Calculated properties

When Hf3ZrC4 (Cmmm) ([100] axis strained uniaxially by +1.5%) is calculated with rev-vdW-DF2, the density of states within about 0.2 eV of the Fermi level is 0.138 states/eV per atom.

We ran DFT (LDA) on a sheet of TaMoSe4 (-2% uniaxial strain in its plane, at right angles to a shortest lattice vector) and found that its density of states within about 0.2 eV of the Fermi level is 0.652 states/eV per atom, its energy relative to the unstrained cell is 4.240 meV/atom and its uniaxial stress, positive in tension is -2.031 N/m.

When Y3TiN4 (Pm-3m) is calculated with DFT-PBE, the density of states within about 0.2 eV of the Fermi level is 0.218 states/eV per atom.

We ran DFT (r2SCAN) on ZrTa3Si4 (Pmm2) (at 12 GPa) and found that its density of states within about 0.2 eV of the Fermi level is 0.374 states/eV per atom.